First-principles data

Q: What does r2SCAN on r2SCAN+rVV10 geometries give for the reaction Si-Si + H2S → Si-SH + H-Si of one molecule with one Si-Si bond in hydrogenated amorphous silicon carbide (a-SiC:H, 42 at.% H, Si$_{40}$C$_{44}$H$_{60}$ cell) (at one 2.21 Å bond picked for a low transition state, with the attacked Si bonded to 1 H, 2 C and 1 Si, and the leaving Si to 3 C and 1 Si at angles of 88°, 100° and 115° to the bond) (remark: not checked against measurements; the glass is a bond-switching model)?
A: The energy of the molecule beside the bond before it reacts (relative to the free gas and the empty glass) is 0.39 eV.